Simulation summary

Ga6In8O21 (P63/m, #176) was studied in DFT-HSE06, where its calculated minimum direct band gap equals 3.22 eV and its calculated SOC-corrected band gap equals 3.14 eV.

Within DFT-r2SCAN, the (132) surface of NbVN3 (Cmcm) is found to have a surface energy γ of 1.45 J/m^2.

ordered InSe0.5S0.5 (P3m1, #156) was studied in rev-vdW-DF2, where its cell volume per atom equals 32.7 Å^3/atom.

Within DFT-r2SCAN, CaInN (P4/nmm) is found to have a cell volume per atom of 18.2 Å^3/atom.

V5Cr2Al4GaO18 (P-1, #2) was studied in r2SCANh, where its calculated VBM–CBM gap equals 1.65 eV.

Within DFT-PBEsol, RhTe (P-3m1) is found to have a shear elastic modulus of 13 GPa and a modulus of elasticity of 36 GPa.

Y5Li3Te8 (R-3m, #166) was studied in r2SCAN+rVV10, where its D_calc equals 5.45 g cm⁻³, its signed distance to the hull of all other phases (positive above) equals -5 meV/atom, its atomisation energy per atom equals 4.47 eV/atom and its density of states at the Fermi energy equals 0.26 per eV per atom.

a (111)-oriented RuC53 surface (F-43m, #216) was studied in DFT-r2SCAN (remark: may be polar), where its surface energy γ equals 3.36 J/m^2.

Within the study of doping limits (r2SCAN, against HSE06's band edges), ordered Mg0.6Zn0.4O (R-3m, #166) is found to have a p-type doping limit relative to the valence band maximum of 0.56 eV and an n-type doping limit below the CBM of 0.82 eV.

Within DFT-r2SCAN, MgThPN (P4/nmm, #129) is found to have a total magnetic moment per atom of 0.00 μB per atom.

Within DFT-r2SCAN, Zr2Y6NaN9 (P-6m2, #187) is found to have a total magnetic moment per atom of 0.00 μB per atom.

double perovskite NbCoSr2O6 (Fm-3m, #225) was studied in r2SCAN+U, where its shear elastic modulus equals 117 GPa and its modulus of elasticity equals 290 GPa.

TaCaK2As3 (Pnma, #62) was studied in DFT-r2SCAN, where its bulk modulus K equals 22 GPa.

Bi3Y7Te6 (P-31m, #162) was studied in r2SCAN+rVV10, where its heat of formation equals -1.47 eV/atom.

Within r2SCAN+U, NaTi7V7O28S (P1, #1) is found to have a total magnetic moment per atom of 0.00 μB per atom.

Within DFT-r2SCAN, a (12-32)-oriented Ru7Ti6Sc surface (R-3, #148) is found to have a surface energy γ of 2.96 J/m^2.

Ga4Sc2O9 (C2/m, #12) was studied in DFT-r2SCAN, where its heat of formation equals -2.67 eV/atom.

Within DFT-r2SCAN, MnKS2 (I-4m2, #119) is found to have a bulk modulus K of 38 GPa.

Within DFT-r2SCAN, Mg4SrLi4 (I4/mmm, #139) is found to have a heat of formation of 0.01 eV/atom.

Cu2Sr8Li2NaSi4Cl5 (P2/m, #10) was studied in r2SCAN+rVV10, where its particle elongation (Gibbs–Wulff construction) equals 1.01, its particle flatness (Wulff model) equals 1.85, its area fraction of the dominant facet family in the Wulff shape equals 40 %, its weighted surface energy of the Wulff shape equals 0.60 J/m^2, its formation energy of a 5 nm nanoparticle equals -1.133 eV/atom and its sphericity of the equilibrium crystal shape equals 0.86.

The (01-1) surface of KHg4Ga5Se6S6 (P1) was studied in DFT-r2SCAN, where its surface energy γ equals 0.37 J/m^2.

The (01-15) surface of YHfPd6 (R-3m) was studied in DFT-r2SCAN, where its surface energy γ equals 1.82 J/m^2.

The (001) surface of Ti4NiAg4 (I4/mmm) was studied in DFT-r2SCAN, where its surface energy γ equals 0.99 J/m^2.

V2MgO5 (Cmcm, #63) was studied in r2SCAN+U+rVV10, where its cell volume per atom equals 12.5 Å^3/atom.